Calculations on a Zn atom (bonded to 4 O at 1.86 to 2.18 Å) in amorphous In-Ga-Zn oxide (In:Ga:Zn = 10:1:1) (defect-free, quenched sample 7) with LAK on r²SCAN geometries (remark: such values missed their lab check; a learned potential made the glass) yield a C_Q (e²qQ/h) of ⁶⁷Zn of 50.2 MHz.
Calculations on a Zn atom (bonded to 4 O; 3.87 Å from the defect) at an O vacancy holding two H (charge +2; as one H on metal and a hydroxyl; the missing O was bonded to 3 In; nearest metals In at 1.9 Å, In at 2.3 Å, In at 2.7 Å, Zn at 3.3 Å and Zn at 3.4 Å) in amorphous In-Zn oxide (In:Zn = 1:1) with HSE06 on r²SCAN geometries (remark: such values missed their lab check; a learned potential made the glass; includes a lasting rearrangement of the glass) yield a C_Q (e²qQ/h) of ⁶⁷Zn of 16.8 MHz.
With r²SCAN with semicore states, we obtain for a Zn atom (bonded to 4 O at 1.94 to 2.02 Å) in amorphous In-Zn mixed oxide with a molar In-to-Zn ratio of 1:2 (pristine structure from quench run 6) (remark: such values missed their lab check; a learned potential made the glass; the sign means little, as η is near 1) a C_Q (e²qQ/h) of ⁶⁷Zn of 22.5 MHz.
Calculations on a Zn atom (bonded to 4 O; 3.21 Å from the defect) at interstitial H (charge -1; as a hydroxyl; nearest metals Zn at 2.6 Å, In at 2.7 Å, Ga at 2.8 Å, Zn at 2.8 Å and In at 2.8 Å) in amorphous In-Ga-Zn oxide (In:Ga:Zn = 5:1:6) with LAK on r²SCAN geometries (remark: such values missed their lab check; a learned potential made the glass; it may ionize in a larger cell; metals trap two of the electrons, and in HSE06 such forms are almost never as stable as charge +1) yield a C_Q (e²qQ/h) of ⁶⁷Zn of 25.1 MHz.
With LAK on r²SCAN geometries, we obtain for a Zn atom (bonded to 4 O; 3.39 Å from the defect) at an O vacancy holding one H (charge -1; as H on metal; the missing O was bonded to 2 In and 2 Zn; nearest metals Zn at 1.9 Å, In at 1.9 Å, Zn at 2.1 Å, In at 2.4 Å and Zn at 2.7 Å) in amorphous In-Zn mixed oxide with a molar In-to-Zn ratio of 1:3 (remark: such values missed their lab check; a learned potential made the glass; it may ionize in a larger cell; metals trap two of the electrons, and in HSE06 such forms are almost never as stable as charge +1) a C_Q (e²qQ/h) of ⁶⁷Zn of 21.1 MHz.
With LAK on r²SCAN geometries, we obtain for a Zn atom (bonded to 4 O; 3.26 Å from the defect) at interstitial H (charge +1; as a hydroxyl; nearest metals Zn at 2.4 Å, Zn at 2.5 Å, Zn at 2.5 Å, Ga at 3.0 Å and Zn at 3.0 Å) in amorphous Ga-Zn mixed oxide with a molar Ga-to-Zn ratio of 1:1 (remark: such values missed their lab check; a learned potential made the glass; the sign means little, as η is near 1) a C_Q (e²qQ/h) of ⁶⁷Zn of -29.7 MHz.
With LAK on r²SCAN geometries, we obtain for a Zn atom (bonded to 4 O; 2.57 Å from the defect) at interstitial H (charge -1; as a hydroxyl; nearest metals Ga at 2.2 Å, Zn at 2.4 Å, Zn at 2.5 Å, Ga at 2.5 Å and Zn at 2.6 Å) in amorphous In-Ga-Zn oxide (In:Ga:Zn = 1:2:1) (remark: such values missed their lab check; a learned potential made the glass; metals trap two of the electrons, and in HSE06 such forms are almost never as stable as charge +1; includes a lasting rearrangement of the glass) a C_Q (e²qQ/h) of ⁶⁷Zn of -28.2 MHz.
Calculations on a Zn atom (bonded to 5 O; to 4 O without the defect; 3.85 Å from the defect) at interstitial H (charge -1; as H on metal; nearest metals Ga at 1.6 Å, Zn at 2.2 Å, Zn at 2.8 Å, Ga at 2.9 Å and Ga at 3.0 Å) in amorphous Ga-Zn oxide (Ga:Zn = 5:1) with LAK on r²SCAN geometries (remark: such values missed their lab check; a learned potential made the glass; usually not the lowest form at this charge) yield a C_Q (e²qQ/h) of ⁶⁷Zn of -11.4 MHz.
With DFT-r2SCAN, we obtain for a Zn atom (bonded to 4 O; 2.88 Å from the defect) at an O vacancy holding two H (charge 0; as two H on metals; the missing O was bonded to 3 Ga; nearest metals Ga at 2.1 Å, Ga at 2.3 Å, Ga at 2.9 Å, Zn at 3.0 Å and Ga at 3.2 Å) in amorphous In-Ga-Zn oxide (In:Ga:Zn = 1:4:1) (remark: such values missed their lab check; a learned potential made the glass; includes a lasting rearrangement of the glass) a C_Q (e²qQ/h) of ⁶⁷Zn of 8.8 MHz and a η (EFG) of 0.36.
With DFT-r2SCAN, we obtain for a Zn atom (bonded to 4 O; 3.48 Å from the defect) at an O vacancy holding one H (charge +1; as H on metal; the missing O was bonded to 2 Ga and 1 Zn; nearest metals Ga at 1.7 Å, Ga at 1.7 Å, Zn at 2.6 Å, Ga at 3.5 Å and Zn at 3.5 Å) in a-In–Ga–Zn–O with cation ratio In:Ga:Zn = 2:3:1 (remark: such values missed their lab check; a learned potential made the glass; includes a lasting rearrangement of the glass) a C_Q (e²qQ/h) of ⁶⁷Zn of 12.0 MHz and a η (EFG) of 0.81.
With HSE06 on r²SCAN geometries, we obtain for a Zn atom (bonded to 4 O; 3.37 Å from the defect) at an O vacancy holding one H (charge +1; as H on metal; the missing O was bonded to 2 Ga and 2 Zn; nearest metals Zn at 1.7 Å, Ga at 1.9 Å, Ga at 2.3 Å, Zn at 2.4 Å and Ga at 3.4 Å) in amorphous In-Ga-Zn oxide (In:Ga:Zn = 1:3:2) (remark: such values missed their lab check; a learned potential made the glass; the sign means little, as η is near 1) a C_Q (e²qQ/h) of ⁶⁷Zn of -25.7 MHz.
With LAK on r²SCAN geometries, we obtain for a Zn atom (bonded to 5 O; 3.91 Å from the defect) at an O vacancy holding two H (charge +2; as one H on metal and a hydroxyl; the missing O was bonded to 1 Ga and 3 Zn; nearest metals Ga at 1.7 Å, Zn at 2.3 Å, Zn at 2.8 Å, Zn at 3.0 Å and Zn at 3.4 Å) in amorphous Ga-Zn mixed oxide with a molar Ga-to-Zn ratio of 1:2 (remark: such values missed their lab check; a learned potential made the glass) a C_Q (e²qQ/h) of ⁶⁷Zn of -23.6 MHz.
With HSE06 on r²SCAN geometries, we obtain for a Zn atom (bonded to 3 O and 1 H; to 3 O without the defect; 1.73 Å from the defect) at an O vacancy holding one H (charge -1; as H on metal; the missing O was bonded to 4 Zn; nearest metals Zn at 1.6 Å, Zn at 1.7 Å, Zn at 1.7 Å, Zn at 2.2 Å and Zn at 3.5 Å) in amorphous Ga-Zn mixed oxide with a molar Ga-to-Zn ratio of 1:5 (remark: such values missed their lab check; a learned potential made the glass; metals trap two of the electrons, and in HSE06 such forms are almost never as stable as charge +1) a C_Q (e²qQ/h) of ⁶⁷Zn of -18.0 MHz.
With DFT-r2SCAN, we obtain for a Zn atom (bonded to 4 O; 3.93 Å from the defect) at an O vacancy holding one H (charge +1; as H on metal; the missing O was bonded to 3 Ga; nearest metals Ga at 1.6 Å, Ga at 2.7 Å, Ga at 3.2 Å, Ga at 3.4 Å and Zn at 3.4 Å) in amorphous Ga-Zn mixed oxide with a molar Ga-to-Zn ratio of 2:1 (remark: such values missed their lab check; a learned potential made the glass) a C_Q (e²qQ/h) of ⁶⁷Zn of 18.9 MHz and a η (EFG) of 0.74.
With HSE06 on r²SCAN geometries, we obtain for a Zn atom (neighbours O at 1.91, 1.99, 2.00 and 2.07 Å; nearest metal Ga at 2.96 Å; 2.43 Å from the defect) at interstitial H (charge +1; as a hydroxyl; nearest metals Zn at 2.3 Å, Zn at 2.4 Å, Zn at 2.5 Å, Zn at 2.6 Å and In at 2.8 Å) in a-In–Ga–Zn–O with cation ratio In:Ga:Zn = 1:3:6 (remark: such values missed their lab check; a learned potential made the glass; includes a lasting rearrangement of the glass) a C_Q (e²qQ/h) of ⁶⁷Zn of 15.9 MHz and a η (EFG) of 0.35.
With LAK on r²SCAN geometries, we obtain for a Zn atom (bonded to 4 O; 3.72 Å from the defect) at an O vacancy (charge +2; the missing O was bonded to 1 In and 2 Zn; nearest metals Zn at 2.0 Å, Zn at 2.4 Å, In at 2.7 Å, Ga at 3.1 Å and Ga at 3.5 Å) in a-In–Ga–Zn–O with cation ratio In:Ga:Zn = 1:1:2 (remark: such values missed their lab check; a learned potential made the glass) a C_Q (e²qQ/h) of ⁶⁷Zn of 48.1 MHz.
Calculations on a Zn atom (bonded to 4 O at 1.96 to 1.99 Å) in amorphous In-Zn mixed oxide with a molar In-to-Zn ratio of 1:5 (pristine structure from quench run 5) with r²SCAN with semicore states (remark: such values missed their lab check; a learned potential made the glass) yield a C_Q (e²qQ/h) of ⁶⁷Zn of 26.6 MHz.
Calculations on a Zn atom (bonded to 4 O and 1 H; to 4 O without the defect; 1.71 Å from the defect) at an O vacancy with one H 2.9 Å away (charge -1; as H on metal; the missing O was bonded to 4 Zn; the metals nearest to the vacant site are Zn at 1.1 Å, Zn at 1.6 Å, Zn at 2.2 Å, Zn at 3.2 Å and Zn at 3.3 Å) in a-In–Ga–Zn–O with cation ratio In:Ga:Zn = 1:1:4 with HSE06 on r²SCAN geometries (remark: such values missed their lab check; a learned potential made the glass; metals trap two of the electrons, and in HSE06 such forms are almost never as stable as charge +1; includes a lasting rearrangement of the glass) yield a C_Q (e²qQ/h) of ⁶⁷Zn of 17.6 MHz.
With DFT-r2SCAN, we obtain for a Zn atom (bonded to 4 O; 3.85 Å from the defect) at an O vacancy holding two H (charge +2; as one H on metal and a hydroxyl; the missing O was bonded to 1 Ga and 3 Zn; nearest metals Zn at 1.9 Å, Zn at 2.0 Å, Zn at 2.3 Å, Ga at 3.1 Å and Zn at 3.4 Å) in a-In–Ga–Zn–O with cation ratio In:Ga:Zn = 2:1:3 (remark: such values missed their lab check; a learned potential made the glass) a C_Q (e²qQ/h) of ⁶⁷Zn of 30.9 MHz and a η (EFG) of 0.31.
Calculations on a Zn atom (bonded to 4 O; 3.84 Å from the defect) at an O vacancy holding one H (charge +1; as H on metal; the missing O was bonded to 3 In and 1 Zn; nearest metals In at 2.1 Å, In at 2.2 Å, In at 2.6 Å, Zn at 3.3 Å and In at 3.4 Å) in amorphous In-Zn mixed oxide with a molar In-to-Zn ratio of 5:1 with DFT-r2SCAN (remark: such values missed their lab check; a learned potential made the glass) yield a C_Q (e²qQ/h) of ⁶⁷Zn of 24.7 MHz and a η (EFG) of 0.72.
With HSE06 on r²SCAN geometries, we obtain for a Zn atom (bonded to 4 O; 3.07 Å from the defect) at interstitial H (charge +1; as a hydroxyl; nearest metals Ga at 2.7 Å, Ga at 2.7 Å, In at 2.8 Å, In at 2.8 Å and In at 3.0 Å) in a-In–Ga–Zn–O with cation ratio In:Ga:Zn = 4:1:1 (remark: such values missed their lab check; a learned potential made the glass) a C_Q (e²qQ/h) of ⁶⁷Zn of 24.6 MHz.
With DFT-r2SCAN, we obtain for a Zn atom (bonded to 5 O; 2.36 Å from the defect) at interstitial H (charge -1; as a hydroxyl; nearest metals Zn at 2.4 Å, Zn at 2.5 Å, Zn at 2.5 Å, Zn at 2.6 Å and In at 3.0 Å) in amorphous In-Zn oxide (In:Zn = 2:1) (remark: such values missed their lab check; a learned potential made the glass; it may ionize in a larger cell; metals trap two of the electrons, and in HSE06 such forms are almost never as stable as charge +1) a C_Q (e²qQ/h) of ⁶⁷Zn of -11.5 MHz and a η (EFG) of 0.55.
With HSE06 on r²SCAN geometries, we obtain for a Zn atom (bonded to 3 O; to 4 O without the defect; 2.47 Å from the defect) at an O vacancy (charge 0; the missing O was bonded to 1 Ga and 3 Zn; nearest metals Zn at 1.6 Å, Ga at 1.7 Å, Zn at 2.3 Å, Zn at 2.5 Å and In at 3.2 Å) in a-In–Ga–Zn–O with cation ratio In:Ga:Zn = 3:2:1 (remark: such values missed their lab check; a learned potential made the glass) a C_Q (e²qQ/h) of ⁶⁷Zn of 56.0 MHz.
Calculations on a Zn atom (bonded to 4 O at 1.90 to 2.01 Å) in a-In–Ga–Zn–O with cation ratio In:Ga:Zn = 5:1:3 (pristine structure from quench run 6) with r²SCAN with semicore states (remark: such values missed their lab check; a learned potential made the glass) yield a C_Q (e²qQ/h) of ⁶⁷Zn of -20.1 MHz.